PBE gives MgCd3O4(010) (space group #8) (film thickness 5.3 Å) an electron affinity (EA) of 4.5 eV.